Crystal	Space group	System	Theory	Computed band-gap energy [eV]
hafnium diantimonide(101) slab	I4/mcm	9.0 Å thick film	optB88-vdW	0.00
SrCa2Mg2Ga2	R-3m	-	HSE06 hybrid DFT	0.00
ordered Hf0.5Zr0.5TiAs(100) slab	I4mm	7.5 Å thick film	HSE06 hybrid DFT	0.00
BaIr2PdGa4	R-3m	-	r2SCAN meta-GGA	0.00
Na3HoCl6	P21/c	(001) surface, 20.1 Å film	DFT (PBEsol)	0.70
HfTi2GeO8	Immm	(001) surface, 9.8 Å film	HISS	3.86
V9Cu	Cmmm	(010) surface, 4.0 Å film	r2SCAN meta-GGA	0.00
HfAuIn	Cmcm	-	DFT (PBEsol)	0.00
ordered BeZn0.5Cd0.5Si2P4	C2	-	r2SCAN+rVV10	0.00
Ti2Ge	P-62m	(10-10) surface, 17.9 Å film	HSE06 hybrid DFT	0.00
Nb4NiP	P4/mcc	(101) surface, 3.8 Å film	HSE06 hybrid DFT	0.00
Ag2In	-	(001) surface slab, ~12 Å thick ({0001} of the parent hexagonal lattice)	HSE06 hybrid DFT	0.00